BaPbHgO₂Br₂ (space group Cm, No. 8)
functional: DFT-HSE06
calculated smallest direct gap: 3.904 eV

ScBiGa₄Al₂N₈ (space group Pm, No. 6)
functional: DFT-PBEsol
remark: doubtful
electron effective mass: 0.65 m₀

Be₂CuGaSe₄ (space group I4̄2m, No. 121), point defect Ag_Cu, 1 out of 4
functional: DFT-PBEsol
calculated largest gap near E_F: 1.559 eV
calculated E_gap (HOMO-LUMO): 1.559 eV

Mg₂SnGe₃O₆ (space group Cm, No. 8)
functional: DFT-HSE06
remark: doubtful: it includes the strain energy of another functional's geometry
excess enthalpy over a mechanical mixture of C2/m MgSn₂O₃ and C2/m MgGe₂O₃: 15.50 meV/atom